Computed values

r²SCAN run on Nb3VS10 in Pm, no. 6 finished: ΔE_f = -0.8 eV atom⁻¹
MACE-MPA-0 (machine-learned potential) run on Ti3NO2 in P-3m1, no. 164 finished: ΔE_f = -2.3 eV atom⁻¹
PBEsol run on AgRu in P4/mmm, no. 123 finished: ΔE_f = 0.7 eV atom⁻¹
PET-OMAD-S (machine-learned potential) run on Ga2Ge2Te7 in C2/m, no. 12 finished: ΔE_f = 0.1 eV atom⁻¹
PBEsol run on HfNb2N in P4/nmm, no. 129 finished: ΔE_f = -0.9 eV atom⁻¹
PBEsol run on Ag3TeSe4 in Imma, no. 74 finished: ΔE_f = 0.0 eV atom⁻¹
LDA run on AuIn3P2Te2 in P-4m2, no. 115 finished: ΔE_f = -0.1 eV atom⁻¹
PET-OMAD-S (machine-learned potential) run on CuAgZnBr4 in P1, P1 order with 50% unlike pairs finished: ΔE_f = -0.6 eV atom⁻¹
r²SCAN run on NbWCu2Al4 in C2, no. 5 finished: ΔE_f = -0.1 eV atom⁻¹
PBEsol run on Cr5W2 in I4/mmm, no. 139 finished: ΔE_f = 0.1 eV atom⁻¹
PBEsol run on In6AlP7 in R3m, no. 160 finished: ΔE_f = -0.2 eV atom⁻¹
MACE-MPA-0 (machine-learned potential) run on CuInSiTe4 in I-4, no. 82 finished: ΔE_f = -0.2 eV atom⁻¹
r²SCAN run on V3C in Pmmn, no. 59 finished: ΔE_f = -0.4 eV atom⁻¹
PBEsol run on TaMnRh6 in P4/mmm, no. 123 finished: ΔE_f = -0.3 eV atom⁻¹
r²SCAN run on Ba2ZnP2 in Cmc21, no. 36 finished: ΔE_f = -1.1 eV atom⁻¹
PBEsol run on ordered Cd0.8Hg0.2O in I4/m, no. 87 finished: ΔE_f = -0.9 eV atom⁻¹